Simulation summary

- Co3 Pd2 V1 (space group C2/m, #12): PBEsol (remark: doubtful) volume per atom 12 A^3/atom